| crystal | symmetry | case | expt. | method | result |
|---|---|---|---|---|---|
| zinc mercury sulfide Zn<sub>5</sub>HgS<sub>6</sub> | Pm | - | - | MS2 | average volume per atom 20.6 Å^3/atom |
| beta-Si<sub>3</sub>N<sub>4</sub> | - | (0001)-oriented surface, 5.9 Å film | Si3N4 (amorphous): electron affinity 2.1 eV | DFT-PBE | electron affinity (EA) 3.91 eV |